1. Sc6P5Se in No. 12: r2SCAN shear modulus G 71.7 GPa, tensile modulus 174 GPa, Poisson's ratio σ 0.21, ρ_calc 3.66 g/cc, B 101 GPa, Ranganathan–Ostoja-Starzewski anisotropy index 0.27
2. Ca2Ir3AlSi4 in No. 115: r2SCAN shear modulus G 43.1 GPa, tensile modulus 117 GPa, Poisson's ratio σ 0.36, ρ_calc 7.79 g/cc, B 140 GPa, Ranganathan–Ostoja-Starzewski anisotropy index 0.46
3. WNi3Rh in No. 11: r2SCAN shear modulus G 88.4 GPa, tensile modulus 239 GPa, Poisson's ratio σ 0.35, ρ_calc 12.7 g/cc, B 268 GPa, Ranganathan–Ostoja-Starzewski anisotropy index 0.47
4. Ca5Sn2N6 in C2/m: r2SCAN shear modulus G 40.3 GPa, tensile modulus 104 GPa, Poisson's ratio σ 0.29, ρ_calc 4.03 g/cc, B 80.4 GPa, Ranganathan–Ostoja-Starzewski anisotropy index 0.72
5. HfPd9Zn2 in No. 123: r2SCAN shear modulus G 51.5 GPa, tensile modulus 141 GPa, Poisson's ratio σ 0.37, ρ_calc 11.7 g/cc, B 174 GPa, Ranganathan–Ostoja-Starzewski anisotropy index 1.7
6. V5Cr4Co in No. 123: r2SCAN shear modulus G 69.2 GPa, tensile modulus 180 GPa, Poisson's ratio σ 0.30, ρ_calc 6.94 g/cc, B 152 GPa, Ranganathan–Ostoja-Starzewski anisotropy index 0.71
7. La5SnSe4 in No. 87: r²SCAN+rVV10 shear modulus G 36.2 GPa, tensile modulus 92.2 GPa, Poisson's ratio σ 0.27, ρ_calc 6.32 g/cc, B 68.1 GPa, Ranganathan–Ostoja-Starzewski anisotropy index 2.2
8. Sr4Ga2O7 in No. 14: r2SCAN shear modulus G 39.2 GPa, tensile modulus 100 GPa, Poisson's ratio σ 0.28, ρ_calc 4.99 g/cc, B 73.4 GPa, Ranganathan–Ostoja-Starzewski anisotropy index 0.40
9. ZrCr2 in No. 141: r2SCAN shear modulus G 49.4 GPa, tensile modulus 123 GPa, Poisson's ratio σ 0.25, ρ_calc 6.47 g/cc, B 82.3 GPa, Ranganathan–Ostoja-Starzewski anisotropy index 0.28; vs observed: ZrCr2 (phase not stated): density 6.8 g/cm³; ZrCr2 (C15, Fd-3m): bulk modulus 162 GPa
10. CaBiCuS3 in No. 11: r2SCAN shear modulus G 25.5 GPa, tensile modulus 66.8 GPa, Poisson's ratio σ 0.31, ρ_calc 5.07 g/cc, B 58.0 GPa, Ranganathan–Ostoja-Starzewski anisotropy index 0.89
11. Hf4CuAu in No. 123: r2SCAN shear modulus G 60.0 GPa, tensile modulus 157 GPa, Poisson's ratio σ 0.30, ρ_calc 13.9 g/cc, B 133 GPa, Ranganathan–Ostoja-Starzewski anisotropy index 0.43
12. CaYSi2 in Amm2: r2SCAN shear modulus G 55.0 GPa, tensile modulus 132 GPa, Poisson's ratio σ 0.20, ρ_calc 3.42 g/cc, B 73.8 GPa, Ranganathan–Ostoja-Starzewski anisotropy index 0.21
13. TmPdSn in P-62m: r2SCAN shear modulus G 47.4 GPa, tensile modulus 124 GPa, Poisson's ratio σ 0.31, ρ_calc 10.4 g/cc, B 108 GPa, Ranganathan–Ostoja-Starzewski anisotropy index 0.69
14. SrIn2P2 in P63/mmc: r²SCAN+rVV10 shear modulus G 38.3 GPa, tensile modulus 94.4 GPa, Poisson's ratio σ 0.23, ρ_calc 4.83 g/cc, B 59.1 GPa, Ranganathan–Ostoja-Starzewski anisotropy index 0.03
15. Mg3Co3Si8 in F-43m: r2SCAN shear modulus G 70.3 GPa, tensile modulus 178 GPa, Poisson's ratio σ 0.26, ρ_calc 3.92 g/cc, B 125 GPa, Ranganathan–Ostoja-Starzewski anisotropy index 0.11
16. Sc5Ru4Ir in No. 123: r2SCAN shear modulus G 64.8 GPa, tensile modulus 171 GPa, Poisson's ratio σ 0.32, ρ_calc 8.36 g/cc, B 157 GPa, Ranganathan–Ostoja-Starzewski anisotropy index 0.34